1. LiGeO2F (C2/m, #12): G0W0 with spin-orbit coupling calculated E_gap 5.53 eV
2. FeSb2 (iron diantimonide) (I4/mcm, #140): r²SCAN formation enthalpy 0.25 eV/atom [expt.: FeSb2 (Pnnm): formation enthalpy -15.1 kJ/mol (298 K)]
3. La3BN (Pnma, #62): r²SCAN largest local moment 0.15 μB, net magnetization 0.10 T, magnitude of the spin polarisation P at the Fermi energy 96 %
4. Be2Ge2AsP3 (C2): G0W0 with spin-orbit coupling calculated E_gap 1.65 eV
5. Nb12InSi4C6Bi(0001) slab (P-6, #174): r²SCAN vacuum work function 4.45 eV
6. ZnMoO4 (zinc molybdenum oxide) (I-4, #82): r²SCAN+U magnetization M 0.00 μB/atom
7. BaMgSi(001) slab (P4/nmm, #129): r²SCAN surface energy per unit area 0.29 J m⁻²
8. ordered MgTe0.5Se0.5 (I-42d, #122), antimony-for-tellurium substitution: the study of a defect (r²SCAN+rVV10, against HSE06's band edges) energy of formation of the defect with the Fermi energy at the gap centre, in the growth limit that favours it 1.16 eV